GGA-PBEsol gives Mo substituting for Ir at the Σ5 (310)[001] symmetric tilt grain boundary in CsCl-type IrAl (one solute atom per 0.85 nm²) (remark: not checked against measurements) a lowest segregation energy, referenced to a substitutional site in bulk IrAl (negative values favour segregation) of 0.01 eV.